Computed values

At the PBE+rVV10L level, HfTe2 in P-3m1 (+2% biaxial strain in the (0001) plane, other dimensions held) shows an average DOS within approximately ±0.2 eV of the Fermi level of 0.241 states/eV per atom, a mean Fermi speed of 4.006 10⁵ m/s, a strain energy Es of 5.873 meV atom⁻¹ and a mean biaxial stress (tension positive) of 1.567 GPa.

At the PBE+SOC level, Ru3SiGe4 in P3m1 shows an average DOS within approximately ±0.2 eV of the Fermi level of 0.729 states/eV per atom.

According to r²SCAN, CoNiSi2 in Pmm2 has an average DOS within approximately ±0.2 eV of the Fermi level of 0.244 states/eV per atom, a mean Fermi speed of 5.180 10⁵ m/s, a spin polarization near EF of -30.19 % and a max. atomic spin moment ms of 0.555 Bohr magnetons.

In experiments on Mo (Im-3m), the shear modulus is 126 GPa (polycrystal, 293 K), the Young's modulus is 317 GPa (bcc, 293 K), the C11 is 460 GPa (bcc) and the C12 is 172 GPa (single crystal, 293 K). At the GGA-PBE level, molybdenum (Mo) shows an average DOS within approximately ±0.2 eV of the Fermi level of 0.627 states/eV per atom, a mean Fermi speed of 7.837 10⁵ m/s, an arithmetic mean of the Voigt and Reuss shear moduli of 119.0 GPa, a modulus of elasticity (Hill average) of 310.0 GPa, an elastic tensor component C11 of 463.5 GPa and an elastic tensor component C12 of 160.1 GPa.

According to GGA-PBEsol, SrNi2Ge2 in I4/mmm has an average DOS within approximately ±0.2 eV of the Fermi level of 0.645 states/eV per atom.

At the PBEsol+SOC level, rock-salt HfN in Fm-3m (at 4 GPa) shows an average DOS within approximately ±0.2 eV of the Fermi level of 0.292 states/eV per atom and a mean Fermi speed of 11.00 10⁵ m/s.

At the GGA-PBEsol level, a sheet of ZnSiS3 shows an average DOS within approximately ±0.2 eV of the Fermi level of 0.222 states/eV per atom.

According to r²SCAN, Ba3C in P63/mcm (under biaxial strain of +1% in the (0001) plane) has an average DOS within approximately ±0.2 eV of the Fermi level of 0.823 states/eV per atom.

At the r²SCAN level, rutile VO2 in P42/mnm shows an average DOS within approximately ±0.2 eV of the Fermi level of 0.865 states/eV per atom.

According to GGA-PBE, TaW2 in Fmmm (-1.2% biaxial strain in the (001) plane) has an average DOS within approximately ±0.2 eV of the Fermi level of 0.448 states/eV per atom, a mean Fermi speed of 7.635 10⁵ m/s, a strain energy Es of 6.316 meV atom⁻¹ and a mean biaxial stress (tension positive) of -5.253 GPa.

According to GGA-PBEsol, TiNbSiGe in Pmm2 has an average DOS within approximately ±0.2 eV of the Fermi level of 0.545 states/eV per atom.

According to GGA-PBE, Sb2Fe2P3Cl3 in Pmm2 has an average DOS within approximately ±0.2 eV of the Fermi level of 0.591 states/eV per atom, a spin polarization near EF of -31.87 % and a max. atomic spin moment ms of 2.775 Bohr magnetons.

At the GGA-PBEsol level, LaNiBN in P4/nmm (biaxially strained by +2.4% in the (110) plane, cell otherwise fixed) shows an average DOS within approximately ±0.2 eV of the Fermi level of 0.457 states/eV per atom, a strain energy Es of 16.14 meV atom⁻¹ and a mean biaxial stress (tension positive) of 8.077 GPa.

At the GGA-PBE level, ScLiC2 in P4/nmm shows an average DOS within approximately ±0.2 eV of the Fermi level of 0.219 states/eV per atom.

According to BLYP, Pd3Ni3Si2 in Pmmm (remark: doubtful) has an average DOS within approximately ±0.2 eV of the Fermi level of 0.387 states/eV per atom.

At the r²SCAN+rVV10 level, Co2PdPtNi2 in P3m1 (+1.6% uniaxial deformation along [0001], cell otherwise fixed) shows an average DOS within approximately ±0.2 eV of the Fermi level of 0.998 states/eV per atom, a spin polarization near EF of -70.55 % and a max. atomic spin moment ms of 2.119 Bohr magnetons.